DFT results

Crystal; Case; Method; Remark; Quadrupole coupling C_Q of ²H [MHz]; Field-gradient asymmetry η
a-InGaZnO₄ at a low density of 5.24 g/cm³; "H atom (neighbours Zn at 1.57 Å (which has 2 O), In at 2.09 Å (4 O); nearest O at 2.77 and 2.82 Å) at an O vacancy holding one H (charge -1; as H on metal; the missing O was bonded to 1 In and 2 Zn; nearest metals In at 1.7 Å, Zn at 1.8 Å, Zn at 1.9 Å, Zn at 2.5 Å and Zn at 3.2 Å)"; LAK on r²SCAN geometries; "such values missed their lab check, which had only other elements; a learned potential made the glass; metals trap two of the electrons, and in HSE06 such forms are almost never as stable as charge +1"; 0.067; 0.26